SiGe5 (I-4m2, tetragonal), at p = 3 GPa; GW (G0W0@PBE); calculated smallest valence-to-conduction band gap at the same k-point: 0.861 eV